DFT results

compound, system, functional, remark, result
unpassivated β-Ga2O3 (010) surface, "etch step COF2(g) → COF (on 1 Ga and 1 O) + F (on 2 Ga), with the surface's Ga-O parted (COF2 breaking its C-F bond), in-plane cell area of 1.37 nm²", r2SCAN+rVV10, "not checked against measurements; no saddle was found; the barrier from the intact adsorbed state is unknown; the surface is metastable, as it has a lower form", reaction barrier relative to the initial structure of the pathway 0.00 eV
one Ne atom on defective freestanding ML 1H-WSe2 (single Se vacancy in the top plane), -, r2SCAN+rVV10, r2SCAN+rVV10 missed its lab check on the few such cases measured, signed depth of the upper-side physisorption well (negative if bound) -0.089 eV